{"compound": "InHCl", "space_group": "No. 139", "system": "under an applied pressure of 2 GPa", "method": "hybrid DFT (HSE06)", "calculated smallest direct gap [eV]": 3.366}
{"compound": "Mg2CdZnTe4", "space_group": "No. 25", "system": "sheared by +1.12% between the [010] and [100] axes", "method": "hybrid DFT (HSE06)", "calculated smallest direct gap [eV]": 2.371}
{"compound": "LaThN2I", "space_group": "No. 11", "system": "under an applied pressure of 2 GPa", "method": "r2SCANh", "calculated smallest direct gap [eV]": 3.234}
{"compound": "wurtzite-stannite Cu2CdSiSe4", "method": "TM", "calculated smallest direct gap [eV]": 0.581}
{"compound": "CsTlPb2Cl6", "space_group": "No. 146", "method": "AM05", "calculated smallest direct gap [eV]": 2.634}
{"compound": "Pb3SnS4", "space_group": "No. 12", "method": "hybrid DFT (HSE06)", "calculated smallest direct gap [eV]": 0.600}
{"compound": "Sr4HfPbO8", "space_group": "No. 10", "method": "GW (G₀W₀@PBEsol)", "calculated smallest direct gap [eV]": 3.142}
{"compound": "CaNb2O6 (calcium metaniobate)", "space_group": "No. 12", "system": "(001) in-plane biaxial strain of -1%", "method": "vdW-DF", "calculated smallest direct gap [eV]": 3.609}